When LaBiSe3 (P2_1/m) is calculated with r²SCAN and r²SCAN+rVV10, the highest polar LO phonon frequency is 223 1/cm.
We ran r²SCAN on DyAgSe2 (P2_12_12_1) and found that its highest polar LO phonon frequency is 208 1/cm.